Computed values

Mo (space group Im$\bar{3}$m, cubic), Hf$_{\mathrm{Mo}}$ center
functional: r2SCAN meta-GGA
remark: the same calculation in PBEsol missed its lab check
diagonal component of the isotropic elastic dipole tensor, P$_{11}$ = P$_{22}$ = P$_{33}$ (positive for lattice expansion): 7.0 eV

B2 AlNi (space group Pm$\bar{3}$m, cubic), Cr$_{\mathrm{Ni}}$ center
functional: RPBE
remark: not checked against measurements
diagonal component of the isotropic elastic dipole tensor, P$_{11}$ = P$_{22}$ = P$_{33}$ (positive for lattice expansion): 4.6 eV